Computed values

insertion reaction of Al(CH<sub>3</sub>) with the H<sub>3</sub>C–SiH<sub>3</sub> σ bond / MP2 (PySCF) / overall reaction energy -113.47 kJ mol⁻¹
insertion reaction of GeH<sub>2</sub> with the H<sub>3</sub>Si–SiH<sub>2</sub>Cl σ bond / MP2 (PySCF, basis: jun-cc-pV(Q+d)Z) / overall reaction energy -197.46 kJ mol⁻¹